Simulation summary

With rev-vdW-DF2, we obtain for CH2CO(ads) on Mo(110) a shortest bond from adsorbate C to surface Mo of 2.11 Å, a shortest bond from adsorbate O to surface Mo of 2.10 Å, a longest C-H bond length within the adsorbate of 1.10 Å, a C-C bond length within the adsorbate of 1.41 Å and a C-O bond length within the adsorbate of 1.40 Å.